bond scission of adsorbed CO2 that gives CO* and O* on iridium (111) | rev-vdW-DF2 (remark: not checked against measurements) | reaction energy (each species adsorbed separately) -0.80 eV
unsupported 8-cation-layer (101) slab cleaved from ferroelectric o-HfO2 (Pca21), polarization along c, fluorine substituted for oxygen 2:1 on both surfaces, 3 O replaced per surface per 36 Å² cell | r2SCAN on r2SCAN+rVV10 geometries (remark: not checked against measurements; includes the effect of the field from its faces' net charge; it may have no barrier to the lower form; only metastable) | excess energy per surface area (mean of both faces, relative to the crystal and free HF and H2O at 0 K) -0.841 J/m² | energy relative to the bulk monoclinic (P21/c) phase and free HF and H2O at 0 K -177.1 meV per cation | energy change from the bare film (per O replaced by 2 F, taking up HF and giving off H2O, negative if favorable) -2.226 eV
MeOH adsorbed on Ge(100)-(2×1), with one H on each dimer atom, adsorbed without dissociation, 0.78/nm² | r2SCAN+rVV10 | net Bader charge on the adsorbate -0.02 e | vacuum level shift on adsorption -0.28 eV
amorphous Si3N4 with surface densities of 4.3 NH2 and 4.3 NH per nm², reaction N-H* + Ru(EtCp)2 → N-Ru(EtCp)* + EtCpH (Ru(EtCp)2 = bis(ethylcyclopentadienyl)ruthenium) at a full inhibitor layer of acetic acid (bound by AcOH + NH2* → C2H3O2* + NH3; 4.3 per nm²), less one molecule per cell,, 1.16 nm² of surface per supercell | r2SCAN+rVV10 (remark: a spectator ligand has slipped on or left its metal; an unconfirmed saddle; one patch of a glass that a learned potential made; the slab has a lower form) | reacting H-C distance at the transition state 2.57 Å | reacting Ru-N distance at the transition state 2.13 Å | reacting N-H distance at the transition state 1.43 Å | reacting Ru-C distance at the transition state (shortest of 5) 2.14 Å | reacting Ru-C distance at the transition state (longest of 5) 2.37 Å
La2Pd2In (P4/mbm), r2SCAN-relaxed structure | LAK + Boltzmann transport with a constant mean free path (remark: not checked against measurements) | transverse orbital magnetoresistance Δρ/ρ (averaged over three axes, with field times mean free path at 100 T nm) 3.9 % | transverse orbital magnetoresistance Δρ/ρ (averaged over three axes, with field times mean free path at 1000 T nm) 74 % | longitudinal orbital magnetoresistance Δρ/ρ (averaged over three axes, with field times mean free path at 100 T nm) 1.8 % | longitudinal orbital magnetoresistance Δρ/ρ (averaged over three axes, with field times mean free path at 1000 T nm) 26 %
amorphous 1:1:4 indium-gallium-zinc oxide, O atom (bonded to 3 In and 1 Zn at 2.15 to 2.39 Å), undefected host, quenched structure no. 4 | HSE06 on r2SCAN geometries (remark: such values missed their lab check; a learned potential made the glass) | quadrupole coupling C_Q of ¹⁷O 1.57 MHz
hydroxylated (-111) surface of monoclinic ZrO2, with 4.5 bridging OH groups per nm², HfCl4 adsorbed on a full inhibitor layer of bis(dimethylamino)dimethylsilane (bound by SiMe2(NMe2)2 + H* → SiC4H12N* + C2H7N; 2.3 per nm²), 1.33 nm² of surface per supercell | ωB97M-V//r2SCAN+rVV10 (remark: not checked against measurements; the reference layer relaxed to a lower form) | molecular adsorption energy (negative if bound) -0.41 eV
polar orthorhombic (Pca21) HfO2 with Sn on 3.12% of the cation sites and uncompensated vacancies on 1.56% of the O sites, stress-free, one quasi-random Hf31SnO63 cell, lowest unconstrained path found for polarization reversal in 32 formula units | r2SCAN meta-GGA (remark: not checked against measurements; the path passes a structure below both polar states; the saddle is unconfirmed; a path that begins at a vacancy wasn't tried) | switching barrier 63.8 meV per formula unit
polar orthorhombic (Pca21) HfO2 with Ce on 6.25% of the cation sites, (111) film at +2% biaxial strain, one quasi-random Hf30Ce2O64 cell, single domain, axis 1 the long one and 3 along the polarization as counted from fluorite | DFT-LDA (remark: not checked against measurements) | elastic constant C44 86 GPa | elastic constant C55 78 GPa | elastic constant C66 119 GPa
AlCl3 adsorbed on Cu(100), with half a layer of Cl in fourfold hollows (c(2×2)), adsorbed without dissociation, 0.99/nm² | rev-vdW-DF2 (remark: not checked against measurements; counts from the monomer, though the vapour can be largely dimers) | adsorption energy (negative if bound) -0.61 eV
tin substituting for indium near the interface of amorphous Al2O3 on amorphous In3GaZn2O8, distance from interface 1 into the amorphous In3GaZn2O8: 6.6 Å | HISS (remark: one site in one model; shallow levels aren't counted) | stable charge across the gap of amorphous In3GaZn2O8 1 e
Si(111) with a full monolayer of atomic H in atop positions, ordered monolayer of the alkene C14H25F3 (Si-H* + R-CH=CH2 → Si-CH2CH2R*, R = 12,12,12-trifluorododecyl), molecular coverage 3.91 nm⁻², 2 per periodic cell | rev-vdW-DF2 (remark: this kind of calculation missed its lab check) | monolayer thickness (from the uncoated surface's top atom to the molecules', not counting H) 14.6 Å
Gd,Ta-codoped polar orthorhombic Hf0.5Zr0.5O2 (Pca2₁) with 6.25% Gd and 6.25% Ta on the cation sites, zero stress, one Hf14Zr14Gd2Ta2O64 SQS supercell, coherent switching, oxygen moving across the cation planes, Pbcm pathway | HSE06 on r2SCAN+rVV10 geometries (remark: not checked against measurements) | switching barrier 171.8 meV per formula unit
amorphous 3:1:2 indium-gallium-zinc oxide, O atom (bonded to 2 In and 1 Ga; to 2 In, 1 Ga and 1 Zn without the defect; 3.66 Å from the defect) at an O vacancy (charge +2; the missing O was bonded to 1 In, 1 Ga and 2 Zn; nearest metals Zn at 2.6 Å, Zn at 2.9 Å, Ga at 3.1 Å, In at 3.1 Å and In at 3.4 Å) | LAK on r2SCAN geometries (remark: such values missed their lab check; a learned potential made the glass; includes a lasting rearrangement of the glass) | quadrupole coupling C_Q of ¹⁷O 2.95 MHz
Si substituting for Hf in a stack of amorphous HfO2 sandwiched between TaN(001) electrodes, with 4.8 nm⁻² of excess O, site coordinated to 1 N and 6 O, 3.0 Å from the electrode's surface plane at interface 1, 8.0×10¹³ cm⁻² | HSE06 hybrid DFT (remark: one site in one model; includes a wider rearrangement of the stack; another form of the defect shifts it differently; only its sign was checked against measurements) | shift of the electron barrier (positive if the effective work function rises) -0.12 eV
amorphous MoO3, OH coverage 4.1 nm⁻² (native MoOx model), reaction O-H* + Ru(EtCp)(NC4H4) → O-Ru(NC4H4)* + EtCpH (Ru(EtCp)(NC4H4) = (ethylcyclopentadienyl)(pyrrolyl)ruthenium), 1.46 nm² periodic slab, gas held at 10 Pa | transition-state theory on rev-vdW-DF2//r2SCAN+rVV10 (remark: this method missed its lab check on sticking probabilities; one patch of a glass that a learned potential made; with estimated vibrations) | log10 of the net rate per site in s⁻¹, ignoring competing reactions (150 °C) -7.8 | log10 of the net rate per site in s⁻¹, ignoring competing reactions (250 °C) -5.5 | log10 of the net rate per site in s⁻¹, ignoring competing reactions (350 °C) -4.5 | log10 of the net rate per site in s⁻¹, ignoring competing reactions (450 °C) -4.0
zinc-blende boron nitride, nitrogen self-interstitial, lowest formation energy configuration for each q | r2SCAN meta-GGA (remark: not checked against measurements) | lowest principal value of the elastic dipole (positive if it expands the crystal) (charge 0) 11.2 eV | middle principal value of the elastic dipole (positive if it expands the crystal) (charge 0) 22.9 eV | highest principal value of the elastic dipole (positive if it expands the crystal) (charge 0) 44.9 eV
the gas-phase ion-pair formation e⁻ + CuCp(NCMe) → Cu(NCMe)⁺ + Cp⁻ + e⁻, NCMe: acetonitrile | PBE0-D3(BJ)//ωB97X-D3(BJ) (remark: not checked against measurements) | thermochemical threshold energy at 0 K 7.17 eV
polar dissociation of an isolated (SiCl3)2O molecule by electron impact to isomerized SiCl3OSiCl2⁺ and Cl⁻, parent molecule: hexachlorodisiloxane | B2GP-PLYP-D3(BJ)//ωB97X-D3(BJ) (remark: not checked against measurements) | thermochemical threshold energy at 0 K 8.39 eV
pristine α-Al2O3(0001), etch step CCl4(g) → CCl3 (near the surface, with no covalent bond to it) + Cl (on 1 Al), where the CCl3 is held as a cation (CCl4 breaking its C-Cl bond), periodic surface cell, 1.37 nm² in area | transition-state theory on rev-vdW-DF2//r2SCAN+rVV10 (remark: not checked against measurements) | log10 of the rate of crossing the barrier in s⁻¹ (from the gas at 1 Torr, per free site, 250 °C) 3.4 | log10 of the rate of crossing the barrier in s⁻¹ (from the gas at 1 Torr, per free site, 600 °C) 2.9 | log10 of the rate constant of crossing the barrier in s⁻¹ (from the adsorbed state, 25 °C) 6.4 | log10 of the rate constant of crossing the barrier in s⁻¹ (from the adsorbed state, 250 °C) 9.1 | log10 of the rate constant of crossing the barrier in s⁻¹ (from the adsorbed state, 600 °C) 10.4
gas-phase reaction Hf(NMe2)3(SH) → Hf(NMe2)3 + SH | CCSD(T)//PBE0-D3(BJ) (remark: not checked against measurements) | bond dissociation enthalpy at 298 K 421.4 kJ/mol
amorphous 2:1:1 indium-gallium-zinc oxide, Zn atom (bonded to 4 O at 1.91 to 2.05 Å), undefected host, quenched structure no. 4 | r2SCAN meta-GGA (remark: such values missed their lab check; a learned potential made the glass) | quadrupole coupling C_Q of ⁶⁷Zn 31.4 MHz | field-gradient asymmetry η 0.62
Hf0.5Zr0.5O2 in the tetragonal P42/nmc structure with Mg replacing 6.25% of the cations, charge-balanced by vacancies on 3.12% of the O sites, epitaxial constraint: polar phase (111), biaxial strain 0%, orientation of lowest energy for this phase, 1 SQS, Hf15Zr15Mg2O62 | r2SCAN+rVV10 (remark: the tetragonal cell is distorted, and is tetragonal only on average) | effective coordination number of O 3.5 | mean bond length of O 2.140 Å
clean Ru(0001), reaction Ru(cymene)(chd) → Ru(cymene)* + chd* (Ru(cymene)(chd) = (1,3-cyclohexadiene)(p-cymene)ruthenium) at a full inhibitor layer of butanethiol (bound by BuSH → C4H9S* + ½ H2; 5.7 per nm²), 1.57 nm² periodic slab, gas held at 10 Pa | transition-state theory on rev-vdW-DF2//r2SCAN+rVV10 (remark: not checked against measurements; a surface atom is drawn up, over an unknown barrier; from a constrained structure, not a true saddle; its electronic state is in doubt; the final products' energy is unknown; with estimated vibrations) | log10 of the net rate per site in s⁻¹, ignoring competing reactions (150 °C) -97.6 | log10 of the net rate per site in s⁻¹, ignoring competing reactions (250 °C) -79.5 | log10 of the net rate per site in s⁻¹, ignoring competing reactions (350 °C) -67.2